Relaxed structures from a DFT study of these cases:
- an O vacancy with added 2 H near the interface of amorphous Al2O3 on β-Ga2O3(-201)
- an O vacancy near the interface of amorphous Al2O3 on β-Ga2O3(-201)

They can include metastable forms and reference structures, such as a clean host or a free molecule. Learned potentials proposed many of the starting structures, and made any amorphous part.

A periodic cell (Al48Ga60H2O161, charge +2), relaxed in r2SCAN:
271
Lattice="10.5862 0 0 0.3246 10.5813 0 0 0 25.3893" pbc="T T T"
Al 0.438 9.944 0.021
Ga 5.94 8.687 0.116
Ga 3.66 6.67 0.236
Ga 9.864 2.258 0.345
Ga 7.807 0.154 0.421
Ga 1.7 4.239 0.429
O 3.384 4.861 0.802
O 5.43 6.95 0.769
O 0.99 2.662 1.026
O 0.41 5.515 1.049
O 7.601 9.065 0.985
O 4.752 9.969 1.087
O 9.575 0.476 1.151
O 6.18 4.037 1.197
O 8.385 6.132 1.158
O 6.651 1.448 1.272
O 3.858 1.909 1.27
O 2.584 7.713 1.268
O 10.472 8.502 1.292
O 1.832 10.438 1.301
O 8.748 3.387 1.356
Ga 6.429 5.894 2.031
Ga 4.322 3.775 2.111
Ga 2.062 1.611 2.235
Ga 1.026 7.194 2.247
Ga 8.678 8.03 2.182
Ga 3.19 9.283 2.181
Ga 5.048 0.802 2.458
Ga 7.255 2.904 2.534
Ga 9.354 4.955 2.482
Ga 10.832 10.118 2.624
O 4.92 5.322 3.135
O 7.106 7.368 3.136
O 2.736 3.227 3.151
O 3.303 0.378 3.308
O 9.888 6.719 3.253
O 5.493 2.525 3.356
O 7.664 4.636 3.374
O 2.064 6.038 3.419
O 4.281 8.188 3.405
O 1.479 8.839 3.403
O 9.245 9.454 3.434
O 0.615 1.087 3.469
O 10.51 3.92 3.534
O 6.457 10.249 3.496
O 8.331 1.76 3.598
Ga 3.769 6.505 3.975
Ga 5.977 8.534 4.023
Ga 1.638 4.372 4.073
Ga 7.789 0.099 4.169
Ga 10.007 2.267 4.168
Ga 9.763 6.877 5.136
Ga 3.199 0.512 5.173
Ga 5.385 2.641 5.225
Ga 7.571 4.762 5.232
Ga 1.387 8.95 5.253
O 4.907 0.945 5.72
O 9.282 5.197 5.726
O 0.86 7.272 5.739
O 7.089 3.07 5.759
O 3.075 9.42 5.753
O 4.23 3.841 5.947
O 1.495 4.484 5.936
O 6.416 5.959 5.949
O 3.671 6.603 5.874
O 8.616 8.052 5.947
O 5.87 8.703 5.902
O 7.696 0.254 6.006
O 2.068 1.712 5.969
O 9.88 2.388 6.009
O 10.799 10.165 5.982
Ga 0.514 1.129 6.994
Ga 8.118 2.021 7.032
Ga 2.688 3.25 6.978
Ga 10.3 4.14 7
Ga 4.862 5.379 6.952
Ga 1.907 6.23 6.966
Ga 7.064 7.482 6.963
Ga 4.108 8.345 6.952
Ga 9.245 9.58 6.991
Ga 6.267 10.475 6.985
O 9.331 0.77 8.017
O 6.559 1.436 8.02
O 0.933 2.896 8.003
O 8.745 3.566 8.03
O 3.118 5.017 7.991
O 0.361 5.653 8.016
O 5.292 7.117 7.982
O 2.538 7.773 7.964
O 7.475 9.219 7.995
O 4.729 9.884 7.986
O 1.552 0.062 8.228
O 3.736 2.19 8.215
O 5.906 4.318 8.221
O 8.095 6.418 8.225
O 10.279 8.519 8.233
Ga 3.254 0.502 8.759
Ga 5.417 2.643 8.796
Ga 7.589 4.756 8.817
Ga 9.79 6.841 8.8
Ga 1.396 8.955 8.775
Ga 5.202 7.234 9.848
Ga 9.226 0.897 9.871
Ga 0.817 3.034 9.858
Ga 3.009 5.141 9.859
Ga 7.379 9.342 9.854
O 0.331 1.354 10.437
O 2.516 3.462 10.424
O 6.886 7.672 10.445
O 9.062 9.798 10.441
O 4.698 5.572 10.452
O 3.157 0.628 10.625
O 4.032 8.426 10.611
O 1.281 9.083 10.642
O 6.228 10.552 10.627
O 8.079 2.095 10.671
O 5.33 2.764 10.667
O 10.249 4.218 10.668
O 7.498 4.876 10.693
O 1.852 6.33 10.656
O 9.684 6.966 10.675
Ga 1.39 0.259 11.624
Ga 6.515 1.511 11.648
Ga 2.489 7.857 11.649
Ga 4.67 9.964 11.606
Ga 3.574 2.399 11.655
Ga 8.694 3.647 11.682
Ga 5.729 4.517 11.724
Ga 0.294 5.757 11.684
Ga 7.917 6.607 11.721
Ga 10.114 8.72 11.668
O 2.039 1.782 12.649
O 4.78 1.162 12.715
O 4.165 3.937 12.694
O 6.353 6.051 12.729
O 8.562 8.145 12.688
O 2.916 9.603 12.671
O 10.742 10.27 12.654
O 6.964 3.286 12.78
O 9.132 5.38 12.822
O 0.714 7.516 12.772
O 7.541 0.444 12.879
O 9.738 2.588 12.895
O 1.336 4.692 12.871
O 5.684 8.907 12.853
O 3.485 6.843 12.952
Ga 9.251 0.891 13.344
Ga 0.878 2.998 13.33
Ga 7.382 9.328 13.374
Ga 3.011 5.147 13.467
Ga 5.184 7.253 13.468
Al 2.834 9.732 14.434
Al 4.726 1.211 14.498
Al 6.914 3.36 14.572
Al 9.153 5.455 14.639
Al 0.592 7.626 14.571
O 4.491 10.174 14.993
O 6.345 1.733 15.059
O 0.209 5.963 15.127
O 2.189 8.236 15.149
O 1.345 0.255 15.162
O 9.109 1.008 15.213
O 0.855 2.922 15.184
O 8.575 3.802 15.204
O 7.271 9.454 15.234
O 3.606 2.321 15.346
O 5.719 4.513 15.274
O 2.936 5.084 15.288
O 5.339 7.359 15.323
O 8.021 6.606 15.399
O 10.016 8.737 15.366
Al 7.362 0.546 16.023
Al 1.98 1.725 15.964
Al 6.412 6.069 16
Al 9.873 2.755 16.109
Al 4.089 3.912 16.11
Al 5.582 9.013 16.167
Al 10.528 10.329 16.162
Al 1.381 5.181 16.436
Al 8.499 8.262 16.414
Al 2.357 8.307 16.944
O 0.086 1.392 17.13
O 5.75 0.059 17.186
H 7.842 1.784 17.192
O 10.475 4.175 17.169
O 8.776 10.079 17.193
O 6.759 8.058 17.338
O 3.967 9.043 17.263
O 2.552 4.107 17.401
O 1.524 6.792 17.362
O 1.065 9.469 17.44
O 2.648 1.043 17.533
O 6.772 5.356 17.582
O 4.988 3.57 17.716
O 9.335 7.188 17.695
Al 4.12 0.12 17.912
Al 1.112 0.452 18.237
Al 8.208 5.996 18.37
Al 7.567 0.495 18.593
Al 6.624 3.76 18.652
Al 3.666 4.145 18.727
Al 0.318 7.465 18.687
Al 10.194 4.135 18.899
O 8.434 4.279 18.98
Al 6.585 8.271 19.101
O 6.566 1.937 19.157
O 3.947 5.635 19.608
O 10.669 5.778 19.555
O 2.01 7.992 19.62
O 4.323 0.466 19.675
O 7.498 6.859 19.743
O 4.876 8.353 19.714
O 7.512 9.656 19.675
O 8.932 0.975 19.837
O 1.031 0.23 19.911
O 0.418 2.923 19.884
O 10.206 8.654 19.898
O 3.413 2.957 20.025
Al 3.495 7.239 20.114
Al 5.107 2.106 20.215
H 8.358 1.579 20.344
O 5.819 3.97 20.325
Al 1.141 9.15 20.84
Al 4.358 9.724 20.787
Al 10.542 1.333 20.925
Al 1.884 3.117 20.853
Al 8.94 9.541 20.911
Al 5.002 5.361 21.176
Al 0.284 5.843 21.307
Al 7.952 6.511 21.415
O 1.635 4.702 21.678
O 2.849 9.467 21.744
O 9.198 5.256 21.84
O 4.043 6.878 21.777
O 10.496 10.298 21.847
O 5.436 1.672 21.942
O 1.513 1.844 21.963
O 6.349 6.246 22.033
O 0.845 7.364 21.985
O 8.591 8.049 21.969
O 5.495 9.391 22.076
O 7.755 0.042 22.244
O 9.412 2.238 22.182
O 4.308 4.342 22.542
Al 6.11 0.153 22.728
Al 5.442 7.672 22.813
Al 8.854 3.761 22.907
Al 5.54 3.14 22.97
Al 2.69 4.797 23.125
Al 9.197 0.672 23.21
O 7.143 3.728 23.488
Al 3.073 9.438 23.548
Al 1.721 1.748 23.698
Al 0.97 7.379 23.725
Al 8.593 8.264 23.737
O 6.871 7.958 23.976
O 3.044 0.559 24.09
O 2.122 3.437 24.115
O 2.229 6.162 24.17
O 9.857 7.031 24.241
O 4.244 8.195 24.164
O 1.492 8.976 24.233
O 0.2 1.047 24.319
O 9.742 4.144 24.392
O 9.377 9.741 24.36
O 5.245 2.437 24.526
O 6.178 10.537 24.474
O 8.229 1.675 24.647
Al 4.458 0.94 25.204
Al 6.843 2.876 25.254
Al 9.585 5.646 25.306

A periodic cell (Al48Ga60H2O161, charge +2), relaxed in r2SCAN:
271
Lattice="10.5862 0 0 0.3246 10.5813 0 0 0 25.3893" pbc="T T T"
Ga 5.954 8.679 0.133
Al 0.455 9.898 0.065
Ga 3.672 6.655 0.239
Ga 7.802 0.152 0.441
Ga 9.861 2.235 0.381
Ga 1.696 4.222 0.463
O 3.383 4.849 0.81
O 5.44 6.942 0.784
O 7.607 9.066 1.017
O 0.985 2.646 1.057
O 0.416 5.508 1.082
O 4.753 9.96 1.093
O 9.582 0.458 1.167
O 6.641 1.451 1.25
O 3.874 1.911 1.24
O 6.191 4.022 1.168
O 8.393 6.14 1.173
O 2.596 7.7 1.278
O 10.485 8.485 1.309
O 1.835 10.427 1.309
O 8.797 3.397 1.39
Ga 6.444 5.888 2.035
Ga 4.335 3.765 2.1
Ga 2.072 1.6 2.24
Ga 8.683 8.023 2.199
Ga 3.206 9.274 2.176
Ga 1.041 7.185 2.265
Ga 5.051 0.797 2.433
Ga 7.262 2.907 2.495
Ga 9.372 4.951 2.5
Ga 10.837 10.112 2.651
O 2.748 3.217 3.148
O 4.931 5.312 3.132
O 7.112 7.364 3.153
O 3.306 0.382 3.299
O 5.498 2.523 3.338
O 9.895 6.718 3.266
O 7.66 4.638 3.364
O 2.076 6.029 3.43
O 4.286 8.186 3.412
O 1.487 8.833 3.412
O 9.248 9.451 3.449
O 0.62 1.082 3.481
O 6.455 10.254 3.493
O 8.327 1.762 3.583
O 10.522 3.921 3.558
Ga 3.784 6.498 3.972
Ga 5.981 8.538 4.021
Ga 1.655 4.36 4.078
Ga 7.786 0.105 4.161
Ga 10.004 2.265 4.161
Ga 9.758 6.88 5.144
Ga 3.196 0.518 5.164
Ga 5.38 2.646 5.203
Ga 7.561 4.767 5.22
Ga 1.387 8.95 5.259
O 4.901 0.953 5.714
O 7.08 3.075 5.75
O 9.27 5.201 5.725
O 0.856 7.274 5.744
O 3.074 9.428 5.753
O 4.224 3.844 5.936
O 1.494 4.486 5.938
O 6.409 5.964 5.943
O 3.669 6.607 5.872
O 8.61 8.056 5.947
O 5.866 8.711 5.9
O 7.689 0.26 5.998
O 2.063 1.717 5.959
O 9.871 2.388 6.003
O 10.796 10.167 5.976
Ga 4.855 5.381 6.943
Ga 4.104 8.35 6.948
Ga 0.509 1.133 6.984
Ga 8.109 2.025 7.02
Ga 2.684 3.251 6.971
Ga 10.293 4.141 6.991
Ga 1.905 6.231 6.962
Ga 7.056 7.488 6.956
Ga 9.238 9.588 6.983
Ga 6.259 10.482 6.976
O 9.323 0.773 8.006
O 6.552 1.44 8.013
O 0.925 2.897 7.991
O 8.737 3.568 8.021
O 3.112 5.02 7.987
O 0.354 5.656 8.008
O 5.285 7.123 7.976
O 2.533 7.778 7.963
O 7.466 9.227 7.989
O 4.724 9.888 7.986
O 1.545 0.068 8.221
O 3.726 2.194 8.209
O 5.893 4.322 8.212
O 8.084 6.425 8.217
O 10.271 8.527 8.223
Ga 3.246 0.506 8.755
Ga 5.409 2.646 8.786
Ga 7.579 4.761 8.797
Ga 9.781 6.848 8.782
Ga 1.387 8.961 8.766
Ga 0.805 3.037 9.842
Ga 5.181 7.248 9.837
Ga 7.359 9.355 9.844
Ga 9.21 0.902 9.857
Ga 2.993 5.149 9.852
O 0.315 1.359 10.423
O 2.498 3.471 10.417
O 4.679 5.586 10.446
O 6.866 7.684 10.437
O 9.04 9.808 10.436
O 3.14 0.64 10.621
O 8.055 2.098 10.644
O 10.232 4.227 10.629
O 4.016 8.437 10.612
O 1.259 9.096 10.632
O 6.209 10.56 10.626
O 5.309 2.769 10.656
O 7.477 4.882 10.673
O 1.837 6.341 10.652
O 9.671 6.984 10.653
Ga 1.363 0.274 11.616
Ga 6.497 1.52 11.639
Ga 3.555 2.406 11.649
Ga 8.682 3.647 11.639
Ga 2.464 7.873 11.643
Ga 4.649 9.978 11.606
Ga 5.71 4.521 11.704
Ga 0.272 5.764 11.654
Ga 7.901 6.617 11.691
Ga 10.097 8.733 11.654
O 2.018 1.791 12.646
O 4.761 1.173 12.719
O 6.945 3.278 12.746
O 4.143 3.95 12.676
O 6.342 6.052 12.72
O 8.55 8.147 12.679
O 2.882 9.613 12.653
O 10.714 10.283 12.656
O 9.128 5.398 12.757
O 0.685 7.543 12.771
O 5.675 8.914 12.846
O 7.519 0.456 12.883
O 9.724 2.59 12.852
O 1.302 4.7 12.855
O 3.46 6.857 12.949
Ga 0.853 3.004 13.33
Ga 9.229 0.91 13.357
Ga 2.979 5.156 13.44
Ga 5.164 7.261 13.441
Ga 7.375 9.335 13.359
Al 2.779 9.749 14.411
Al 4.681 1.203 14.507
Al 6.918 3.348 14.527
Al 9.166 5.471 14.555
Al 0.544 7.67 14.57
O 4.44 10.149 14.94
O 1.289 0.268 15.149
O 6.321 1.74 15.067
O 8.581 3.854 15.087
O 0.187 6.002 15.109
O 2.139 8.26 15.141
O 9.06 1.059 15.222
O 0.807 2.94 15.18
O 5.698 4.486 15.226
O 7.286 9.416 15.236
O 2.908 5.07 15.259
O 8.011 6.621 15.298
O 5.333 7.339 15.308
O 3.563 2.315 15.351
O 9.955 8.781 15.42
Al 6.42 6.028 15.901
Al 7.21 0.486 16.046
Al 1.913 1.73 15.973
Al 9.793 2.798 16.115
Al 4.073 3.906 16.092
Al 5.519 8.999 16.154
Al 10.479 10.405 16.179
Al 8.448 8.134 16.325
Al 1.39 5.193 16.422
Al 2.316 8.327 16.933
O 5.625 0.075 17.029
O 0.107 1.429 17.127
H 7.97 2.599 17.057
O 10.507 4.201 17.162
O 1.506 6.801 17.34
O 6.779 8.086 17.324
O 3.93 9.029 17.253
O 8.688 10.462 17.291
O 2.651 4.175 17.417
O 6.922 5.289 17.424
O 1.016 9.483 17.439
O 2.626 1.042 17.524
O 5.096 3.532 17.688
O 9.32 7.192 17.683
Al 4.09 0.117 17.901
Al 6.94 3.514 18.125
Al 1.104 0.446 18.247
Al 8.229 5.963 18.381
Al 3.791 4.122 18.725
Al 0.335 7.432 18.684
Al 7.793 0.52 18.891
Al 10.239 4.108 18.895
O 8.48 4.267 18.99
O 6.674 1.937 19.1
Al 6.636 8.285 19.097
O 4.398 0.452 19.642
O 4.181 5.565 19.648
O 10.695 5.754 19.551
O 2.094 7.883 19.629
O 7.501 6.838 19.723
O 4.929 8.357 19.689
O 7.56 9.63 19.741
O 0.478 2.861 19.838
O 1.206 0.125 19.912
O 10.295 8.598 19.93
O 9.134 0.761 19.968
O 3.476 2.945 20.012
Al 3.621 7.181 20.097
Al 5.222 2.076 20.249
Al 0.076 1.189 20.841
Al 1.93 3.108 20.832
Al 4.431 9.723 20.791
O 5.839 3.719 20.941
Al 1.253 9.043 20.863
Al 9.064 9.596 20.917
Al 5.035 5.302 21.324
Al 0.322 5.857 21.3
Al 7.973 6.555 21.401
H 8.594 2.069 21.49
O 1.643 4.684 21.676
O 9.221 5.298 21.839
O 4.092 6.868 21.784
O 2.924 9.439 21.761
O 5.413 1.479 21.947
O 10.613 10.279 21.928
O 1.48 1.857 21.958
O 0.898 7.363 22.002
O 8.643 8.072 21.968
O 9.282 2.304 22.148
O 6.406 6.244 22.07
O 5.568 9.318 22.069
O 7.826 0.041 22.304
O 4.268 4.393 22.72
Al 6.158 0.075 22.755
Al 5.577 3.13 22.768
Al 5.472 7.647 22.833
Al 8.806 3.908 22.96
Al 2.645 4.776 23.177
Al 9.254 0.588 23.283
O 7.141 3.741 23.517
Al 3.099 9.417 23.563
Al 1.726 1.731 23.696
Al 0.983 7.379 23.747
Al 8.616 8.246 23.738
O 6.903 7.945 24.001
O 3.04 0.545 24.089
O 2.054 3.417 24.142
O 2.204 6.152 24.206
O 9.876 7.023 24.25
O 4.264 8.173 24.18
O 0.19 1.067 24.314
O 1.515 8.969 24.256
O 5.255 2.403 24.4
O 9.755 4.176 24.395
O 9.414 9.698 24.403
O 6.195 10.494 24.5
O 8.25 1.661 24.659
Al 4.476 0.958 25.16
Al 6.788 2.873 25.178
Al 9.602 5.659 25.337

A periodic cell (Al48Ga60H2O161), relaxed in r2SCAN:
271
Lattice="10.5862 0 0 0.3246 10.5813 0 0 0 25.3893" pbc="T T T"
Al 0.453 9.92 0.038
Ga 5.949 8.678 0.134
Ga 3.671 6.638 0.242
Ga 7.819 0.143 0.434
Ga 9.869 2.236 0.365
Ga 1.69 4.213 0.473
O 3.386 4.834 0.785
O 5.443 6.932 0.755
O 7.613 9.055 0.989
O 0.985 2.635 1.054
O 6.196 4.016 1.147
O 0.409 5.502 1.052
O 8.389 6.127 1.143
O 4.755 9.954 1.078
O 9.58 0.462 1.162
O 6.647 1.439 1.233
O 3.876 1.902 1.23
O 2.592 7.699 1.252
O 10.485 8.491 1.284
O 1.838 10.422 1.294
O 8.784 3.388 1.36
Ga 6.45 5.879 2.018
Ga 4.339 3.756 2.091
Ga 2.073 1.591 2.238
Ga 1.037 7.184 2.247
Ga 8.686 8.017 2.185
Ga 3.202 9.267 2.171
Ga 5.054 0.79 2.432
Ga 7.264 2.898 2.49
Ga 9.37 4.947 2.482
Ga 10.839 10.106 2.636
O 2.747 3.215 3.127
O 4.932 5.308 3.105
O 7.113 7.358 3.127
O 9.896 6.714 3.242
O 3.31 0.374 3.289
O 5.502 2.518 3.324
O 7.662 4.632 3.347
O 2.078 6.024 3.404
O 4.288 8.177 3.391
O 1.492 8.825 3.394
O 9.249 9.444 3.431
O 0.622 1.073 3.473
O 10.523 3.914 3.536
O 6.461 10.242 3.477
O 8.331 1.754 3.572
Ga 3.786 6.489 3.968
Ga 5.984 8.525 4.018
Ga 1.657 4.358 4.072
Ga 7.789 0.096 4.16
Ga 10.008 2.26 4.159
Ga 9.758 6.88 5.128
Ga 3.199 0.518 5.158
Ga 5.383 2.646 5.196
Ga 7.564 4.767 5.208
Ga 1.388 8.95 5.246
O 4.905 0.952 5.71
O 7.084 3.076 5.747
O 9.274 5.2 5.719
O 0.857 7.273 5.736
O 3.075 9.427 5.747
O 4.225 3.845 5.926
O 1.492 4.488 5.933
O 6.411 5.966 5.931
O 3.668 6.608 5.868
O 8.612 8.058 5.939
O 5.866 8.712 5.897
O 7.692 0.261 5.997
O 2.065 1.717 5.955
O 9.872 2.389 6
O 10.798 10.167 5.97
Ga 4.859 5.382 6.933
Ga 7.06 7.487 6.948
Ga 4.106 8.35 6.945
Ga 0.511 1.132 6.977
Ga 8.113 2.027 7.02
Ga 2.687 3.254 6.963
Ga 10.295 4.144 6.989
Ga 1.906 6.233 6.96
Ga 9.242 9.586 6.977
Ga 6.263 10.481 6.976
O 9.329 0.772 8.008
O 6.559 1.438 8.023
O 0.93 2.897 7.992
O 8.744 3.567 8.033
O 3.117 5.019 7.985
O 0.36 5.655 8.019
O 5.291 7.121 7.975
O 2.538 7.776 7.969
O 7.472 9.225 7.989
O 4.728 9.887 7.991
O 1.538 0.077 8.235
O 3.723 2.205 8.22
O 5.892 4.333 8.223
O 8.081 6.434 8.231
O 10.267 8.536 8.239
Ga 3.248 0.51 8.75
Ga 5.413 2.651 8.784
Ga 7.583 4.763 8.804
Ga 9.784 6.849 8.788
Ga 1.39 8.963 8.768
Ga 0.807 3.046 9.836
Ga 2.997 5.156 9.843
Ga 5.189 7.249 9.83
Ga 7.37 9.354 9.838
Ga 9.217 0.907 9.853
O 2.494 3.485 10.449
O 0.311 1.377 10.462
O 4.676 5.599 10.479
O 6.863 7.696 10.474
O 9.041 9.822 10.47
O 3.143 0.647 10.63
O 4.023 8.437 10.625
O 1.262 9.106 10.649
O 6.222 10.56 10.641
O 8.072 2.099 10.681
O 5.319 2.78 10.671
O 10.239 4.228 10.664
O 7.479 4.892 10.697
O 1.843 6.344 10.67
O 9.67 6.99 10.676
Ga 1.374 0.275 11.619
Ga 6.503 1.521 11.634
Ga 3.565 2.41 11.642
Ga 2.471 7.879 11.638
Ga 4.655 9.981 11.592
Ga 8.686 3.657 11.655
Ga 5.718 4.529 11.713
Ga 0.277 5.772 11.658
Ga 7.907 6.621 11.708
Ga 10.102 8.739 11.666
O 4.768 1.179 12.721
O 2.045 1.782 12.679
O 4.16 3.943 12.715
O 8.561 8.147 12.717
O 2.895 9.619 12.673
O 10.73 10.285 12.694
O 6.959 3.297 12.778
O 9.129 5.403 12.799
O 6.351 6.052 12.771
O 0.693 7.55 12.79
O 7.512 0.472 12.918
O 9.717 2.618 12.914
O 1.298 4.72 12.886
O 5.661 8.941 12.878
O 3.452 6.878 12.974
Ga 9.23 0.918 13.346
Ga 0.872 3.009 13.301
Ga 2.988 5.165 13.425
Ga 5.163 7.275 13.436
Ga 7.373 9.34 13.352
Al 2.798 9.752 14.42
Al 4.692 1.225 14.487
Al 6.926 3.363 14.544
Al 9.17 5.492 14.584
Al 0.561 7.68 14.571
O 4.449 10.19 14.991
O 6.319 1.753 15.063
O 0.196 6.018 15.14
O 1.304 0.268 15.174
O 9.061 1.081 15.244
O 0.861 2.935 15.172
O 8.585 3.866 15.173
O 2.151 8.275 15.171
O 7.266 9.439 15.248
O 5.706 4.491 15.289
O 2.914 5.089 15.257
O 8.024 6.649 15.338
O 5.322 7.369 15.321
O 3.592 2.327 15.377
O 9.978 8.791 15.42
Al 6.417 6.079 15.9
Al 7.245 0.52 16.017
Al 1.955 1.729 15.965
Al 9.874 2.805 16.073
Al 4.069 3.929 16.084
Al 5.54 9.024 16.164
Al 10.525 10.404 16.157
Al 1.415 5.228 16.418
Al 8.462 8.201 16.354
Al 2.323 8.357 16.962
O 5.681 0.125 17.109
O 0.071 1.444 17.138
H 7.72 2.466 17.074
O 10.554 4.2 17.158
O 8.707 10.328 17.231
O 6.764 8.09 17.343
O 3.945 9.066 17.268
O 2.704 4.21 17.415
O 6.886 5.337 17.438
O 1.519 6.819 17.36
O 2.609 1.073 17.549
O 1.031 9.52 17.456
O 9.322 7.209 17.696
O 5.118 3.454 17.781
Al 4.087 0.147 17.894
Al 6.921 3.588 18.044
Al 1.066 0.493 18.289
Al 8.237 5.979 18.377
Al 0.341 7.438 18.709
Al 7.837 0.322 18.823
Al 3.796 4.13 18.752
Al 10.246 4.114 18.883
O 8.471 4.235 18.908
Al 6.594 8.218 19.119
O 6.789 1.915 19.31
O 10.672 5.754 19.55
O 4.394 0.471 19.645
O 2.074 7.914 19.626
O 4.164 5.578 19.659
O 7.482 6.782 19.743
O 4.893 8.348 19.692
O 7.539 9.55 19.74
O 0.447 2.878 19.843
O 9.112 0.709 19.891
O 10.274 8.598 19.924
O 1.146 0.187 19.951
H 7.407 2.188 20.02
O 3.422 2.948 20.015
Al 3.579 7.187 20.128
Al 5.063 2.089 20.323
Al 4.415 9.722 20.793
Al 10.514 1.264 20.925
Al 1.881 3.087 20.857
O 5.796 3.702 20.908
Al 1.216 9.108 20.867
Al 9.05 9.562 20.954
Al 5.014 5.301 21.338
Al 0.298 5.833 21.315
Al 7.971 6.497 21.435
O 1.639 4.677 21.674
O 9.216 5.229 21.815
O 4.076 6.862 21.794
O 2.915 9.44 21.751
O 10.582 10.236 21.915
O 5.365 1.475 21.967
O 1.531 1.823 21.965
O 0.884 7.343 21.99
O 8.636 8.025 21.969
O 5.568 9.31 22.043
O 6.384 6.227 22.075
O 9.455 2.211 22.199
O 7.801 0.004 22.282
O 4.264 4.375 22.716
Al 6.148 0.063 22.754
Al 5.589 3.125 22.797
Al 5.466 7.65 22.841
Al 8.879 3.73 22.908
Al 9.231 0.657 23.244
Al 2.637 4.759 23.187
O 7.175 3.695 23.468
Al 3.09 9.42 23.565
Al 1.721 1.719 23.703
Al 0.975 7.37 23.738
Al 8.614 8.253 23.743
O 6.897 7.949 23.985
O 3.049 0.54 24.086
O 2.053 3.405 24.145
O 2.204 6.151 24.184
O 9.866 7.013 24.235
O 4.263 8.185 24.159
O 1.507 8.962 24.234
O 0.213 1.021 24.338
O 5.268 2.405 24.41
O 9.758 4.145 24.378
O 9.4 9.718 24.38
O 6.184 10.489 24.484
O 8.25 1.656 24.645
Al 4.482 0.952 25.164
Al 6.818 2.866 25.177
Al 9.589 5.629 25.305
